Calculated properties

Formula  Space group  Theory  Remark  E − E(Cmce) [meV atom⁻¹]
fluorite-type CoSi2  Fm-3m  PET-OMat-S (machine-learned potential)  -  -26.21
α-cristobalite SiO2  P41212  MACE-MPA-0 (machine-learned potential)  -  -7.94
SnBi  P63/mmc  WC  doubtful: it includes the strain energy of another functional's geometry  42.79